{"compound": "InCeLaGe2", "space_group": "Cmmm, orthorhombic", "method": "MACE-MPA-0 (machine-learned potential)", "heat of formation [eV per atom]": -0.70}
{"compound": "AlB2-type MgB2", "space_group": "P6/mmm", "system": "Na substituting for Mg, 1 in 8", "method": "LDA", "remark": "doubtful: it includes the strain energy of another functional's geometry", "substitutional energy [eV]": 1.42}
{"compound": "LaPt2Ge", "space_group": "Pnma", "system": "(100) surface, 11.4 Å film", "method": "r2SCAN+SOC", "work function φ [eV]": 4.64}
{"compound": "Sn2FeSr3O9", "space_group": "P-3m1, trigonal", "method": "r2SCAN+rVV10", "remark": "doubtful: it includes the strain energy of another functional's geometry", "heat of formation [eV per atom]": -2.44}
{"compound": "CoAl3", "space_group": "P-3m1", "system": "neutral Al vacancy (3-fold site), 36-atom cell, Al-rich", "method": "PET-OMat-S (machine-learned potential)", "E_form [eV]": 1.51}
{"compound": "GaAl2B2N5", "space_group": "Imm2", "system": "(010) surface, 21.4 Å film", "method": "HSE", "calculated electronic band gap [eV]": 3.14}
{"compound": "BaIrGa2", "space_group": "R-3m", "system": "(10-10) surface, 12.3 Å film", "method": "GGA-PBEsol", "calculated electronic band gap [eV]": 0.00}
{"compound": "ordered In0.6Ga0.4Te(010) slab", "space_group": "C2/m, monoclinic", "system": "d_slab = 8.5 Å", "method": "r²SCAN", "mean nearest-neighbor separation [Å]": 2.836, "film thickness measured between the outermost atomic centers [Å]": 7.082, "shortest interatomic distance [Å]": 2.668}
{"compound": "Cd4GeSe6", "space_group": "Cc, monoclinic", "system": "cadmium-site lithium (site 2 of 4), sublattice concentration 1/16", "method": "r2SCAN+D3(BJ)", "remark": "doubtful: it includes the strain energy of another functional's geometry", "substitutional energy [eV]": 0.12}
{"compound": "NiCoFe(001) slab", "space_group": "Pnma, orthorhombic", "system": "d_slab = 14.9 Å", "method": "HSE", "work function φ [eV]": 3.95}
{"compound": "FeZrH", "space_group": "Pmma, orthorhombic", "method": "HSE", "magnetic moment per atom [Bohr magnetons per atom]": 0.51}
{"compound": "Sb6S4Te5", "space_group": "C2/m", "system": "sheet, 1 layer", "method": "r2SCAN+D3(BJ)", "heat of formation [eV per atom]": -0.11}